DFT results

| crystal | system | functional | remark | C_Q (e²qQ/h) of ⁶⁷Zn [MHz] | asymmetry parameter η of the electric field gradient tensor |
|---|---|---|---|---|---|
| InGaZnO₄ in the amorphous state | Zn atom (bonded to 4 O; 3.27 Å from the defect) at interstitial H (charge +1; as a hydroxyl; nearest metals In at 2.6 Å, Ga at 2.7 Å, Zn at 2.7 Å, Zn at 2.8 Å and Ga at 3.0 Å) | r2SCAN | such values missed their lab check; a learned potential made the glass | 15.6 | 0.88 |